Calculations on MnP-type PdGe [Pnma] with MS2 yield a D(E) averaged from about 0.4 eV below to about 0.4 eV above EF of 0.280 states/eV per atom.
With PBEsol, we obtain for tetragonal MnAuIn₄ [I422] a D(E) averaged from about 0.4 eV below to about 0.4 eV above EF of 0.607 states/eV per atom, a degree of spin polarisation around EF of -29.41 % and a largest atomic spin magnetic moment of 3.266 Bohr magnetons.
Calculations on neutral interstitial C in face-centered cubic hafnium (27-atom simulation cell) with r²SCAN yield a D(E) averaged from about 0.4 eV below to about 0.4 eV above EF of 1.233 states/eV per atom.
Calculations on trigonal NbW₂MoSe₈ [P3m1] with LDA yield a D(E) averaged from about 0.4 eV below to about 0.4 eV above EF of 0.216 states/eV per atom.
Calculations on orthorhombic FeCoPdNi [Pmmm] with PBEsol yield a D(E) averaged from about 0.4 eV below to about 0.4 eV above EF of 0.809 states/eV per atom, a degree of spin polarisation around EF of -56.46 % and a largest atomic spin magnetic moment of 2.850 Bohr magnetons.
With r²SCAN, we obtain for orthorhombic Ta₃TiC₄ [Cmmm] a D(E) averaged from about 0.4 eV below to about 0.4 eV above EF of 0.296 states/eV per atom.
Calculations on a neutral vacant Ge site (next to 5 Ge and 5 Ta) in monoclinic Ta₃Ge₅Si [C2] (27-atom simulation cell) with PBE yield a D(E) averaged from about 0.4 eV below to about 0.4 eV above EF of 0.346 states/eV per atom.
Calculations on Bi replacing Nb in hexagonal niobium disulphide [P6₃/mmc] (sublattice concentration 1/8) with PBE+D3(BJ) (remark: doubtful: the cells may differ in a second way, such as a distortion that only some of them made, so their differences needn't come from the stated change) yield a D(E) averaged from about 0.4 eV below to about 0.4 eV above EF of 0.544 states/eV per atom.
With r²SCAN, we obtain for Ta replacing Hf in orthorhombic HfTiSi₄ [Amm2] (sublattice concentration 1/9) a D(E) averaged from about 0.4 eV below to about 0.4 eV above EF of 0.259 states/eV per atom.
With LDA, we obtain for Ti replacing Sc in hexagonal ScZnSi [P6̄m2] (8.33% Ti doping) a D(E) averaged from about 0.4 eV below to about 0.4 eV above EF of 0.424 states/eV per atom.
With WC, we obtain for Ca4Si6BC [R3] a D(E) averaged from about 0.4 eV below to about 0.4 eV above EF of 0.251 states/eV per atom.
With PBE, we obtain for a neutral Si-on-Ni antisite (site 3 of 3) in PdNi3Si4 [Pm] (32-atom cell) a D(E) averaged from about 0.4 eV below to about 0.4 eV above EF of 0.326 states/eV per atom.
With r2SCAN+rVV10, we obtain for As replacing Si in cubic trichromium silicide [Pm3̄n] (sublattice concentration 1/8) a D(E) averaged from about 0.4 eV below to about 0.4 eV above EF of 0.657 states/eV per atom.
Calculations on CdSnAs2 [R-3m] with PBE yield a D(E) averaged from about 0.4 eV below to about 0.4 eV above EF of 0.502 states/eV per atom.
Calculations on neutral interstitial N in tetragonal tantalum monocarbide [I4/mmm] (32-atom supercell at -2% (001) epitaxial strain) with PBE yield a D(E) averaged from about 0.4 eV below to about 0.4 eV above EF of 0.290 states/eV per atom.
Calculations on hexagonal NbSiC₂ [P6₃mc] with PBEsol yield a D(E) averaged from about 0.4 eV below to about 0.4 eV above EF of 0.397 states/eV per atom.
With PW91, we obtain for L11 PtCu a D(E) averaged from about 0.4 eV below to about 0.4 eV above EF of 0.493 states/eV per atom.
Calculations on O replacing C (site 2 of 2) in rhombohedral Hf₄C₃N [R3̄m] (sublattice concentration 1/12) with PBEsol yield a D(E) averaged from about 0.4 eV below to about 0.4 eV above EF of 0.199 states/eV per atom.
Calculations on Mg2In4SbAs [Cc] with PBE (remark: doubtful) yield a D(E) averaged from about 0.4 eV below to about 0.4 eV above EF of 0.307 states/eV per atom.
With PBEsol, we obtain for a neutral vacant Te site in rhombohedral InAlCTe [R3m] (28-atom simulation cell) a D(E) averaged from about 0.4 eV below to about 0.4 eV above EF of 0.214 states/eV per atom.
With LAK, we obtain for half-Heusler MgPtSb [F4̄3m] a D(E) averaged from about 0.4 eV below to about 0.4 eV above EF of 0.378 states/eV per atom.
With PBE, we obtain for orthorhombic Si₃C₂Ge [Imm2] a D(E) averaged from about 0.4 eV below to about 0.4 eV above EF of 0.131 states/eV per atom.
Calculations on TiN [I4/mmm] (under -1% of biaxial strain in the (001) plane) with LDA yield a D(E) averaged from about 0.4 eV below to about 0.4 eV above EF of 0.387 states/eV per atom.
Calculations on a neutral single vacancy in cubic cobalt [Fm3̄m] (27-atom simulation cell) with PBEsol yield a D(E) averaged from about 0.4 eV below to about 0.4 eV above EF of 1.149 states/eV per atom, a degree of spin polarisation around EF of -63.55 %, a net μ_spin per cell of 42.77 Bohr magnetons and a largest atomic spin magnetic moment of 1.690 Bohr magnetons.